[r2SCAN with HSE06 band edges] In5 Rb1 S8 (space group C2/m, No. 12), In_i, at the allowed chemical potentials that minimize its formation energy (remark: further charges may be stable): E_f(q = +3, E_F = E_VBM) = -3.38 eV, E_f(q = +2, E_F = E_VBM) = -1.71 eV, E_f(q = +1, E_F = E_VBM) = -0.04 eV
[DD-RSH-CAM] Al1 N1 O1 Zn1 (space group Pmc21, No. 26), Vac_N (remark: further charges may be stable): trap level E_t − E_v (3+/+) = 1.33 eV, trap depth E_c − E_t (3+/+) = 3.13 eV, trap level E_t − E_v (+/0) = 4.11 eV, trap depth E_c − E_t (+/0) = 0.35 eV, trap level E_t − E_v (0/-) = 4.39 eV, trap depth E_c − E_t (0/-) = 0.07 eV